Simulation summary

formula, case, method, remark, κ_L at 300 K with 1 × 10²¹ defects/cm³ [W/mK]
zinc blende silicon carbide, "Ni-on-C substitution, zero net charge", PBEsol (partly with r2SCAN force constants) + T-matrix and Boltzmann transport, "the same calculation in r2SCAN missed its lab check; may not be converged in the phonon mesh; rough, as it's largely extrapolated to long waves; from a small supercell, whose images affect the defect strongly; the force constants are rough", 31.2